First-principles data

BaHg5(10-12) surface (P6/mmm, hexagonal) | GGA-PBEsol | work function Φ 3.35 eV
Ca4Ta3NbN8(141) surface (P2/m, monoclinic) | r²SCAN | work function Φ 1.71 eV
Th2Te3(013) surface (Pnma, orthorhombic) | r2SCAN+rVV10 | work function Φ 3.31 eV
LaWB4(100) surface (Pbam, orthorhombic) | r²SCAN | work function Φ 3.61 eV
Ti5CS4(01-12) surface (R-3m, rhombohedral) | r²SCAN | work function Φ 4.08 eV
PdSbAs (P213), (110) surface | r²SCAN | work function Φ 4.56 eV
CaInSn2 (P4/mmm), (110) surface | r²SCAN | work function Φ 3.86 eV
Ti3Ge (Cmcm), (010) surface | r²SCAN | work function Φ 4.31 eV